DFT results

Q: What does r²SCAN give for phosphorus on the Sc sublattice at the Σ5 (210)[001] symmetric tilt grain boundary in L1₂-ordered Al3Sc (2.68 at/nm² of solute)?
A: The shortest P–Al interatomic distance is 2.54 angstrom, the shortest P–Sc interatomic distance is 2.74 angstrom, the net Bader charge of the P solute atom is -2.38 e and the dilation normal to the GB plane relative to the clean GB is 0.08 angstrom.

Q: What does r²SCAN give for an interstitial P atom in AlIr (Pm-3m) (most stable position, P coordination: 2 Al + 4 Ir) (remark: the real crystal is probably full of vacancies, unlike this ideal one)?
A: The minimum P-Al distance is 2.11 angstrom, the minimum P-Ir distance is 2.19 angstrom and the distance from P to the nearest ideal Al lattice site is 1.57 angstrom.

Task: estimate the r²SCAN result for P migration by the interstitial mechanism in CuAl2 (I4/mcm) (at the highest saddle for diffusion along [001], P next to 5 Al and 4 Cu).
Answer: minimum P-Al distance 2.30 angstrom, minimum P-Cu distance 2.62 angstrom, distance from P to the nearest ideal Al lattice site 1.66 angstrom and jump length of P 2.07 angstrom